Calculated properties

Si (Fd$\bar{3}$m, cubic), ordered substitutional alloy with Al occupying 1/16 of the Si sites, neutral Si15Al cell of symmetry F-43m, in shear on (111) along [11-2], other stresses relaxed | r²SCAN | deformation energy (42% strain in shear) 335.0 meV/atom